| Formula | Space group | Case | Method | Result |
|---|---|---|---|---|
| BaSrRu2Te2O12 | C2 | - | GGA-PBEsol | volume 14.7 Å³ per atom |
| (10-10)-oriented Rb2PuCl6 surface | P-3m1 | slab thickness = 12.5 Å | HLE16 | net magnetic moment 0.44 μB per atom |